Simulation summary

Fe5Si3 in P63/mcm by PBEsol+DMFT -> maximum dynamically screened moment of a d shell in the paramagnetic state 0.906 μ_B, largest equal-time local magnetic moment of any d shell 1.917 μ_B
Fe3Ni20B6 in Fm-3m by PBEsol+DMFT -> maximum dynamically screened moment of a d shell in the paramagnetic state 2.795 μ_B, largest equal-time local magnetic moment of any d shell 2.949 μ_B
ordered Ta0.5Nb2.5Te4 in Pm by PBEsol+DMFT -> maximum dynamically screened moment of a d shell in the paramagnetic state 0.125 μ_B, largest equal-time local magnetic moment of any d shell 1.727 μ_B, mass enhancement m*/m 1.097
MnAl in Pm-3m, (110) surface, 14.4 Å film by PBEsol+DMFT -> maximum dynamically screened moment of a d shell in the paramagnetic state 3.472 μ_B, largest equal-time local magnetic moment of any d shell 3.613 μ_B
La2NiN2 in I4/mmm, neutral N vacancy, 25-atom cell by PBEsol+DMFT -> maximum dynamically screened moment of a d shell in the paramagnetic state 0.010 μ_B, largest equal-time local magnetic moment of any d shell 0.863 μ_B
Cu2MoCl6 in R-3, nanosheet, 2L by PBEsol+DMFT -> maximum dynamically screened moment of a d shell in the paramagnetic state 2.170 μ_B, largest equal-time local magnetic moment of any d shell 2.591 μ_B
Zr3Rh2NiGa3 in P-62m, (10-10) surface, 6.2 Å film by PBEsol+DMFT -> maximum dynamically screened moment of a d shell in the paramagnetic state 0.087 μ_B, largest equal-time local magnetic moment of any d shell 1.222 μ_B, mass enhancement m*/m 1.045
BaYCo2O5 in P4/mmm, V(Ba)^{0} defect, 36-site supercell by PBEsol+DMFT -> maximum dynamically screened moment of a d shell in the paramagnetic state 3.302 μ_B, largest equal-time local magnetic moment of any d shell 3.368 μ_B
D03 triiron aluminide, Ru(Fe) defect (next to 8 Fe), on 1 of 24 sublattice sites by PBEsol+DMFT -> maximum dynamically screened moment of a d shell in the paramagnetic state 2.292 μ_B, largest equal-time local magnetic moment of any d shell 2.595 μ_B
Rb2CdNiF6 in Fm-3m, Cu substituting for Ni, 1 in 4 by PBEsol+DMFT (remark: not the ground state) -> maximum dynamically screened moment of a d shell in the paramagnetic state 1.928 μ_B, largest equal-time local magnetic moment of any d shell 1.946 μ_B
Ni2BiS in Pmma, nanosheet, 1L nanosheet by PBEsol+DMFT -> maximum dynamically screened moment of a d shell in the paramagnetic state 0.056 μ_B, largest equal-time local magnetic moment of any d shell 0.998 μ_B, mass enhancement m*/m 1.239
Cs2MnF2Cl4 in I4/mmm by PBEsol+DMFT -> maximum dynamically screened moment of a d shell in the paramagnetic state 3.143 μ_B, largest equal-time local magnetic moment of any d shell 3.333 μ_B
GdCoC2 in Cc by PBEsol+DMFT -> maximum dynamically screened moment of a d shell in the paramagnetic state 0.110 μ_B, largest equal-time local magnetic moment of any d shell 1.414 μ_B, mass enhancement m*/m 1.206
MnCoGe in P63/mmc, Mo(Co) defect, on 1 of 12 sublattice sites by PBEsol+DMFT -> maximum dynamically screened moment of a d shell in the paramagnetic state 2.779 μ_B, largest equal-time local magnetic moment of any d shell 3.119 μ_B
Na2RhF6 in P-31m by PBEsol+DMFT -> maximum dynamically screened moment of a d shell in the paramagnetic state 0.921 μ_B, largest equal-time local magnetic moment of any d shell 1.347 μ_B
Fe7B3 in P63mc by PBEsol+DMFT -> maximum dynamically screened moment of a d shell in the paramagnetic state 1.089 μ_B, largest equal-time local magnetic moment of any d shell 2.051 μ_B
Mn3Ge in P63/mmc, Si substituting for Ge, 1 in 6 by PBEsol+DMFT -> maximum dynamically screened moment of a d shell in the paramagnetic state 1.542 μ_B, largest equal-time local magnetic moment of any d shell 2.429 μ_B
Fe2Rh3Cu in P-3m1, (10-10) facet, 3.6 Å thin film by PBEsol+DMFT -> maximum dynamically screened moment of a d shell in the paramagnetic state 3.033 μ_B, largest equal-time local magnetic moment of any d shell 3.159 μ_B
D022 niobium trialuminide in I4/mmm, (100) facet, 3.8 Å thin film by PBEsol+DMFT -> maximum dynamically screened moment of a d shell in the paramagnetic state 0.245 μ_B, largest equal-time local magnetic moment of any d shell 1.782 μ_B, mass enhancement m*/m 1.080
TlCuBiCl6 in C2, (100) facet, 10.4 Å thin film by PBEsol+DMFT (remark: doubtful: the run may have ended in a false, metastable or unconverged electronic or spin state) -> maximum dynamically screened moment of a d shell in the paramagnetic state 0.974 μ_B, largest equal-time local magnetic moment of any d shell 0.990 μ_B
D019 WCo3 in P63/mmc, Re(W) defect, on 1 of 6 sublattice sites by PBEsol+DMFT -> maximum dynamically screened moment of a d shell in the paramagnetic state 0.225 μ_B, largest equal-time local magnetic moment of any d shell 1.460 μ_B
Hf2NiP in P21/m, (010) facet, 7.1 Å thin film by PBEsol+DMFT -> maximum dynamically screened moment of a d shell in the paramagnetic state 0.063 μ_B, largest equal-time local magnetic moment of any d shell 1.055 μ_B, mass enhancement m*/m 1.071
Hf2Zr2Ni3As8 in P-4m2 by PBEsol+DMFT -> maximum dynamically screened moment of a d shell in the paramagnetic state 0.047 μ_B, largest equal-time local magnetic moment of any d shell 0.970 μ_B
FeCo3Ni8 in P-31m by PBEsol+DMFT -> maximum dynamically screened moment of a d shell in the paramagnetic state 2.481 μ_B, largest equal-time local magnetic moment of any d shell 2.726 μ_B